LaIr3Si7 (R-3c), (11-23) surface, ending in La over Si, from the bulk band edges by hybrid DFT (HSE06) → electron affinity (EA) 2.6 eV
monoclinic gallium sesquioxide, oxygen-site carbon adjacent to gallium-site indium by hybrid DFT (HSE06) (remark: the host may rearrange around C_O–In_Ga(+2)) → metastable double donor level (+/2+) above Ev 2.42 eV, metastable double donor level (+/2+) below Ec 1.76 eV
EuUI6 (C2/c), (110) surface, ending in I over Eu by r2SCAN+rVV10 → outward relaxation of surface I atoms relative to the slab center 0.12 Å
LaPd2Ge2 (I4/mmm), (103) surface plane, Pd termination above Ge by DFT (r2SCAN) → outward relaxation of surface Pd atoms relative to the slab center -0.40 Å
Ca5(BO3)3F (Cm), B vacancy, site 2a at 0.35 0 0.68 by r2SCAN with HSE06 band edges → unpaired electron number in the q = +2 state 1, unpaired electron number in the q = +1 state 0.00, unpaired electron number in the q = -1 state 0.00, unpaired electron number in the q = -2 state 1, unpaired electron number in the q = -3 state 0.00
La2AgSi2 (C2/m), (20-1) surface, ending in Si over La by DFT (r2SCAN) → average surface stress (fxx + fyy)/2 (positive in tension) 1.1 N/m
HfSiO4 (I41/amd), F on O's site next to N on O's site by hybrid DFT (HSE06) → triple donor level (2+/3+) above Ev 0.74 eV, triple donor level (2+/3+) below Ec 6.50 eV, double donor level (+/2+) above Ev 1.04 eV, double donor level (+/2+) below Ec 6.20 eV, donor level (0/+) above Ev 2.13 eV, donor level (0/+) below Ec 5.11 eV
Cd3BeS4 (I-42m), sulfur antisite on the cadmium site, at (0, 0, 0), Wyckoff 2a by DD-RSH-CAM → double acceptor level (2-/-) above Ev 2.44 eV, double acceptor level (2-/-) below Ec 0.81 eV
calcium nitride fluoride (Fd-3m), calcium-site gadolinium by r2SCAN with HSE06 band edges → zero-phonon line for hole capture in charge state 0 1.95 eV, dFC (hole capture, initial charge state 0) 1.34 eV
titanite-type CaGe2O5 (C2/c), La on Ca's site by hybrid DFT (HSE06) → donor level (0/+) above Ev 4.59 eV, donor level (0/+) below Ec 0.04 eV
La3C3Cl2 (P21/c), (102) surface plane, La termination above LaC2Cl by DFT (r2SCAN) → average surface stress (fxx + fyy)/2 (positive in tension) 1.2 N/m
CaMg5As4 (P-3m1), (10-10) surface plane, a half layer of CaMg termination above Mg2As2 by DFT (r2SCAN) → outward relaxation of surface Ca atoms relative to the slab center -0.28 Å, outward relaxation of surface Mg atoms relative to the slab center -0.81 Å
GdVxCr1−xO3 (x = 0.5) (Pnma), random solid solution by r2SCAN+U → average volume per atom 11 Å³/atom
Cu6MgO8 (Fm-3m) by DFT (r2SCAN) → magnetization M 0.1 μB per atom
TiAl3 (I4/mmm), dilute La solute by DFT (r2SCAN) (remark: it replaces Ti) → ΔH_sol at saturation 2.56 eV, volume change 23.3 Å³ per solute atom
SrGeTeO6 (P312), self-localized electron by DFT (r2SCAN) → stabilisation energy of the self-trapped state 0.45 eV, Ec − Et 1.97 eV, structural distortion energy ΔE_dist 1.52 eV, hopping barrier 0.44 eV